| formula | space group | system | theory | remark | result |
|---|---|---|---|---|---|
| amorphous InGaZnO4 | - | O atom (bonded to 1 In, 1 Ga and 1 Zn; 3.34 Å from the defect) at an O vacancy holding one H (charge -1; as H on metal; the missing O was bonded to 1 In, 1 Ga and 1 Zn; nearest metals Ga at 1.7 Å, Zn at 1.7 Å, In at 2.4 Å, Ga at 2.6 Å and In at 2.9 Å) | r2SCAN meta-GGA | such values missed their lab check; a learned potential made the glass; it may ionize in a larger cell; metals trap two of the electrons, and in HSE06 such forms are almost never as stable as charge +1; the sign means little, as η is near 1 | electric quadrupole coupling constant C_Q of the O-17 nucleus 2.88 MHz; electric-field-gradient (EFG) asymmetry η 0.93 |
| aqueous cleavage of the Si-N bond of Si(OSi(OH)3)(OH)2-NHSiH3 (a cluster model of nitride with silica on it) by H3PO4 with H3O⁺ | - | 3 further explicit waters, etchant at 1 mol/L, its parts already together, associative path | ωB97M-V/SMD//B3LYP-D4 | this method missed its lab check; the change with temperature is unreliable; ωB97M-V's Si-N barriers are far below those from measured etch rates | ΔG‡(80 °C, largest rise from reactants or any earlier minimum) 40.3 kJ/mol; common logarithm of the transition-state theory (TST) rate per bond per second with 1 molar pre-associated etchant at 80 °C 6.9; ΔG‡(160 °C, largest rise from reactants or any earlier minimum) 61.3 kJ/mol; common logarithm of the transition-state theory (TST) rate per bond per second with 1 molar pre-associated etchant at 160 °C 5.6 |
| arsenic-doped ZnSe (F-43m) with a dopant concentration of 6.9×10²⁰ atoms/cm³ (3.12% of the selenium replaced) | - | periodic array of neutral dopants, at the undoped r2SCAN lattice, no spin-orbit coupling | TASK on r2SCAN geometries | not checked against measurements | M_tot per dopant 0.20 μB; local magnetic moment of As 0.04 μB; magnetic moment on the atoms neighboring As 0.02 μB |
| nickel monoaluminide (NiAl) | Pm-3m, no. 221 | I in an interstitial position (I_i), most stable site, I taken from HI with release of H2 | RPBE on rescaled r2SCAN geometries | not checked against measurements; the lowest interstitial has a host atom off its site, which may take a high barrier to reach; the small cell strains the interstitial, raising its energy | heat of solution without zero-point correction 9.16 eV; solution energy E_sol with r²SCAN ZPE 9.18 eV |
| otherwise H-covered 3C-SiC(001)-2×1 | - | band of the Si-H stretch of SiH bonded to two C and Si (one mode per cell) beside the reacting site before the step C2H2(g) → C2H2* (at the two atoms of one dimer (bare Si and bare Si)), 1.5 nm² cell | r2SCAN+rVV10 | - | harmonic normal-mode frequency 2214 cm-1; Morse-corrected vibrational frequency 2135 cm-1; ω_harm (D in place of H) 1592 cm-1 |
| dissociation of adsorbed MoOCl3 into adsorbed MoCl3 and O on NH-precovered Mo(110) (10.7 NH per nm²) | - | 1.12 nm² cell | rev-vdW-DF2 | the layer rearranges into a higher form than its reference, and a lower one may exist; further bonds break past the saddle | Mo-O bond length in the transition state (breaking bond) 2.86 angstrom; magnitude of the imaginary frequency at the transition state in the rigid-slab approximation 43 cm-1; transition-state net Bader charge of the adsorbate -1.68 e; ZPVE correction to the forward barrier height -0.01 eV |
| Au segregated to the coincidence interface between Ru(0001) and O-terminated alpha-quartz SiO2(0001) | - | one solute atom per 0.82 nm², matched at 13:4 surface cells, rotated by 13.9°, SiO2 strained by -0.9% and -0.9% | RPBE | not checked against measurements; an idealized interface, with no sites tried inside the SiO2 | segregation energy at the most stable site, relative to a substitutional site in bulk Ru (negative = favorable segregation) -0.99 eV |
| silicon (Si) | Fd-3m, no. 227 | undissociated screw dislocation with interstitial Ag at its core,, Burgers vector 1/2⟨110⟩, line along ⟨110⟩, core structure: glide set, reconstructed with a double period, one defect per 15.4 Å of line | r2SCAN meta-GGA | this method missed its lab check; the clean core has a lower form, which was corrected for | defect–dislocation interaction energy, attraction counted as positive, Fermi energy 0.21 eV above the valence band edge 1.49 eV; defect–dislocation interaction energy, attraction counted as positive, Fermi energy 0.57 eV above the valence band edge 1.49 eV |
| a free-standing (-111) film of 6 cation layers cut from monoclinic (P21/c) ZrO2 | - | bare, doped with 1 Ce for Zr per 44 Å² cell, dopants in the middle layers | one-shot HSE06 on r2SCAN+rVV10 orbitals and geometries | not checked against measurements | solution energy per Ce, taking up fluorite CeO2 and giving off monoclinic ZrO2 0.711 eV per Ce |
| amorphous In-Ga-Zn-O (In:Ga:Zn = 1:3:6) | - | Ga atom (bonded to 4 O; 3.78 Å from the defect) at an O vacancy with one H 2.9 Å away (charge -1; as H on metal; the missing O was bonded to 1 Ga and 2 Zn; the metals nearest to the vacant site are Ga at 1.5 Å, Zn at 1.7 Å, Zn at 1.8 Å, Zn at 2.7 Å and Ga at 3.3 Å) | LAK on r2SCAN geometries | such values missed their lab check; a learned potential made the glass; metals trap two of the electrons, and in HSE06 such forms are almost never as stable as charge +1 | C_Q(⁷¹Ga) -7.8 MHz |
| C | Fd-3m | B on C's site next to Mg on C's site, charge 0, spin 1/2, about Cs symmetry, nucleus: C with 3 C at 1.48 to 1.50 Å and 1 Mg at 1.87 Å, 2.92 Å from the atom with the most spin, mean of 2 alike | DD-PBE0 on HSE06 geometries | - | ¹³C isotropic hyperfine parameter a_iso 18.6 MHz; ¹³C anisotropic hyperfine parameter b (A∥ = a + 2b) 11.3 MHz; net unpaired spin inside the atomic Voronoi polyhedron 0.091 electrons |
| diffusion of the pair of substitutional Al and a vacancy on Hf sites in bulk monoclinic HfO2 | - | charge -5 | DD-PBE0 | the same calculation in r2SCAN missed its lab check; no finite-size charge correction | migration barrier Em 3.25 eV |